bare Mo(110), reaction phenol → C6H5O* + H* (by C-H scission), 1.12 nm² cell
functional: RPBE//r2SCAN+rVV10
remark: not checked against measurements
adsorbed-product state energy with respect to the isolated reactants: -0.79 eV

polar Pca2₁ ZrO<sub>2</sub> with cation-site fractions of 3.12% La and 3.12% Ta, zero stress, single Zr<sub>30</sub>LaTaO<sub>64</sub> SQS, homogeneous polarization switching via the tetragonal phase
functional: DFT (PBEsol)
remark: the same calculation in r2SCAN+rVV10 missed its lab check; real films switch at far lower fields
forward-switching intrinsic E<sub>c</sub>, from the steepest gradient of the energy–polarization path: 9.7 MV/cm
intrinsic coercive field for backward switching, from the steepest slope of the energy path: 10.0 MV/cm

gas-phase proton-transfer reaction CuCl + CH<sub>3</sub>OH → Cu(CH<sub>3</sub>O) + HCl
functional: PW6B95-D3(BJ)//ωB97X-D3(BJ)
remark: the same calculation in ωB97M-V missed its lab check on transition metals' reaction enthalpies
enthalpy of reaction at 298 K: 130.4 kJ mol⁻¹

a-InGaZnO (In:Ga:Zn = 4:2:3), Ga atom (neighbours O at 1.80, 1.83, 1.85 and 1.86 Å; nearest metal Ga at 2.97 Å), pristine structure from quench run 5
functional: LAK ΔSCF on r2SCAN geometries
remark: not checked against measurements; a learned potential made the glass
gallium 2p core-level binding energy minus its mean value in the film without defects: -0.63 eV

gas-phase reaction P(OMe)3 + H2O → P(OH)(OMe)2 + MeOH
functional: transition-state theory on ωB97M(2)//PBE0-D3(BJ)
remark: not checked against measurements; the barrier from the reactants' complex may be much higher
log10 of the reaction frequency per molecule (s⁻¹) in 100 Pa of co-reactant at 200 °C: -15.8
log10 of the reaction frequency per molecule (s⁻¹) in 100 Pa of co-reactant at 300 °C: -12.7
log10 of the reaction frequency per molecule (s⁻¹) in 100 Pa of co-reactant at 400 °C: -10.5

non-crystalline InGaZnO<sub>4</sub>, O atom (bonded to 2 In and 2 Zn; 3.97 Å from the defect) at interstitial H (charge +1; as a hydroxyl; nearest metals Zn at 2.3 Å, Zn at 2.3 Å, Zn at 2.5 Å, In at 2.6 Å and Ga at 2.9 Å)
functional: LAK on r2SCAN geometries
remark: such values missed their lab check; a learned potential made the glass
electric quadrupole coupling constant C_Q of the O-17 nucleus: 2.86 MHz

adsorbate-free Rh(111), C atom (in C4H13NSi2; bonded to 3 H and Si; one of 4 alike) of reacted SiMe3(NHSiMe3) (split into C4H13NSi2 (on Rh) and 2 × CH3 (on Rh)), adsorbate coverage of 1.01 per nm²
functional: r2SCAN on r2SCAN+rVV10 geometries
remark: other products may be lower
Bader atomic charge q(C) in the electronic ground state: -0.81 e
spread of the C 1s initial-state shifts across like atoms (highest minus lowest): 0.31 eV

V_N near the interfaces of Si<sub>3</sub>N<sub>4</sub> on polar-terminated GaN, GaN(000-1)/a-Si<sub>3</sub>N<sub>4</sub>, N face, interface 2, 5.3 Å into a-Si<sub>3</sub>N<sub>4</sub>, site coordinated by 3 Si
functional: HISS
remark: one site in one model; includes a wider rearrangement of the stack; the defect moves or rebonds away from this site; the same calculation in HSE06 missed its lab check
U_eff = E(q+1) + E(q−1) − 2E(q) at q = +1: 1.26 eV
U_eff = E(q+1) + E(q−1) − 2E(q) at q = 0: 0.39 eV

gas-phase dissociative electron attachment e⁻ + Pt(cod) → Pt⁻ + cod, cod: 1,5-cyclooctadiene
functional: r2SCAN-D4//ωB97X-D3(BJ)
remark: not checked against measurements
thermochemical threshold E<sub>th</sub>(0 K): 0.73 eV

AlN (aluminum nitride), Ga<sub>Al</sub>-V<sub>N</sub> associate, most stable configuration of each charge state
functional: HSE06 hybrid DFT
remark: its two charges lie on unlike sites or axes; not checked against measurements
ε(0/-1) − E<sub>VBM</sub> at ΔV/V = -1.5% (hydrostatic): 4.520 eV
ε(0/-1) − E<sub>VBM</sub> at ΔV/V = +1.5% (hydrostatic): 4.465 eV
(0/-1) charge transition level above the VBM at -2% biaxial strain in the (001) plane: 4.490 eV
(0/-1) charge transition level above the VBM at +2% biaxial strain in the (001) plane: 4.405 eV
defect level E(0/-1) − E<sub>v</sub> in the most stable orientation, uniaxially stressed along [100] to -1% strain: 4.501 eV
defect level E(0/-1) − E<sub>v</sub> in the most stable orientation, uniaxially stressed along [100] to +1% strain: 4.493 eV

clean tungsten (110) surface, reaction acetone → C3H5O* + H* (by C-H scission), cell footprint 1.13 nm²
functional: optB88-vdW//r2SCAN+rVV10
remark: r2SCAN+rVV10 missed its lab check on barriers
E<sub>TS</sub> − E(separated reactants): -1.35 eV

am-HfO<sub>2</sub> with a surface OH concentration of 6.7 per nm², surface Hf atom (bonded to 6 O, and to N of the adsorbate; 3.0 Å below the adsorbate-free surface's top heavy atom) beside reacted Zr(NMe2)4 (turned into C8H25N4Zr (with H from the slab, on Hf and O)), adsorbate coverage of 0.84 per nm²
functional: HSE06 ΔSCF on r2SCAN+rVV10 geometries
remark: its lab check passed, but had no case like this; one small patch, and a learned potential made the glass; its calibration, in a metal, may not carry over; other products may be lower; less sure for a transition metal in a compound
binding energy E<sub>b</sub> of the hafnium 4f7/2 level with respect to the vacuum level of the surface without adsorbates (calibrated to one measured line): 20.91 eV

gaseous GeF2, name: difluorogermylene
functional: r2SCAN-D4//ωB97X-D3(BJ)
remark: this method's mean absolute error is over its lab check's limit
ionisation energy (vertical): 11.66 eV

vacancy-compensated Lu-doped Hf<sub>0.5</sub>Zr<sub>0.5</sub>O<sub>2</sub> (monoclinic, P21/c) with 6.25% Lu on cation sites and 1.56% vacancies on O sites, stress-free, Hf<sub>15</sub>Zr<sub>15</sub>Lu<sub>2</sub>O<sub>63</sub> SQS supercell, one configuration
functional: DFT (PBEsol)
tr(ε^S)/3 (static, relative): 19.1
lowest eigenvalue of the clamped static dielectric tensor: 16.0
middle eigenvalue of the static dielectric tensor at fixed strain: 19.9
largest principal static ε<sub>r</sub> at constant strain: 21.4

intermediate in the gas-phase formation of TaHBr<sub>4</sub> and AlH<sub>2</sub>Br from TaBr<sub>5</sub> and AlH<sub>3</sub> via ligand exchange, singlet spin state, old bonds retained alongside the new
functional: ωB97X-D3(BJ)
r(Ta–Br) of the scissile bond: 2.69 angstrom
Mayer bond order for the tantalum–bromine bond that undergoes cleavage in the reaction: 0.57
r(Al–H) of the scissile bond: 1.70 angstrom
Mayer bond order for the aluminum–hydrogen bond that undergoes cleavage in the reaction: 0.39
r(Ta–H) for the bond made in the reaction: 1.88 angstrom
Mayer bond order of the Ta–H bond formed in the reaction: 0.50

H_i defect in amorphous In-W oxide, cation ratio In:W = 14:1, sample #1 (156 atoms), Fermi level at the CBM, relative to ½H<sub>2</sub>
functional: HSE06 hybrid DFT
remark: a learned potential made the glass; not checked against measurements; includes a lasting rearrangement of the glass
E<sub>form</sub> at the most stable site (OH beside 2 trapped e⁻, q = -1): 0.46 eV